First-principles data

| Formula | Case | Method | Remark | Stable charge state q for E$_F$ anywhere in the In$_{0.5}$Ga$_{0.5}$As band gap [e] |
|---|---|---|---|---|
| V_O near the interface of Al$_2$O$_3$ with cation-terminated In$_{0.5}$Ga$_{0.5}$As(001) | 0.8 Å into the amorphous Al2O3 from interface 2, the lower cation-terminated (001) face of In0.5Ga0.5As against Al2O3, at a site bonded to 1 Al + 1 Ga + 1 In | DFT (r2SCAN) | one site in one model; shallow levels aren't counted; includes a wider rearrangement of the stack | 0.00 |